Ir₇Nb₄Si₆ (No. 229), spin-unpolarized | DFT (PBE) | theoretical density 12.27 g/cm^3 | cohesive energy 6.84 eV per atom | electronic density of states at the Fermi level N(EF) 1.53 per eV per atom
Li5SCl3 (P3m1) | r2SCAN+rVV10 | theoretical density 1.71 g/cm^3 | E_compound − E_competing phases 38 meV/atom | cohesive energy 3.56 eV per atom
Cd₂Cs₄Br₃Cl₅ (No. 6) | r2SCAN+rVV10 | theoretical density 3.81 g/cm^3 | E_compound − E_competing phases 50 meV/atom | cohesive energy 3.04 eV per atom
ZnB2O4 (P21/c) | DFT (r2SCAN) | theoretical density 4.24 g/cm^3 | cohesive energy 5.91 eV per atom; vs expt.: ZnB2O4 (phase not stated): density = 4.2 g/cm³ (single crystal)
FeThBr6 (P-1) | r2SCAN+U | theoretical density 4.96 g/cm^3 | E_compound − E_competing phases 69 meV/atom
CrCoS₂ (No. 160) | r2SCAN+rVV10 | theoretical density 4.60 g/cm^3 | cohesive energy 4.41 eV per atom | electronic density of states at the Fermi level N(EF) 0.443 per eV per atom
Ga₂SrSe₄ (No. 82) | rev-vdW-DF2 | theoretical density 4.71 g/cm^3
Ru₂LiCl₆ (No. 162) | DFT (r2SCAN) | theoretical density 3.86 g/cm^3 | E_compound − E_competing phases 47 meV/atom | cohesive energy 3.42 eV per atom | electronic density of states at the Fermi level N(EF) 0.67 per eV per atom
Al₃CuPt₄ (No. 229) | DFT (r2SCAN) | theoretical density 13.61 g/cm^3 | E_compound − E_competing phases 94 meV/atom | cohesive energy 5.51 eV per atom | electronic density of states at the Fermi level N(EF) 0.44 per eV per atom
GaIrMg (No. 62) | DFT (r2SCAN) | theoretical density 10.11 g/cm^3 | cohesive energy 4.32 eV per atom | electronic density of states at the Fermi level N(EF) 0.362 per eV per atom
Fe₂BaAs₂ (No. 139) | r2SCAN+rVV10 | theoretical density 6.27 g/cm^3 | E_compound − E_competing phases -83 meV/atom | cohesive energy 4.33 eV per atom | electronic density of states at the Fermi level N(EF) 0.10 per eV per atom
MgBe5N4 (P2/m) | DFT (PBE) | theoretical density 2.85 g/cm^3 | cohesive energy 5.13 eV per atom